At the r2SCAN+rVV10 level, CsThRu4Si2P2 [P4/mmm] shows a ΔH_f of -0.87 eV per atom.
At the r2SCAN+rVV10 level, CsIr2S4 [Pm] shows a V/N of 24.6 Å^3/atom.
At the r²SCAN level, LiTaW3S8 [P6_3/mmc] shows a compression modulus of 54 GPa.
According to r2SCAN+rVV10, B3ON2F [P2_1] has a net magnetization of 0.00 μ_B/atom.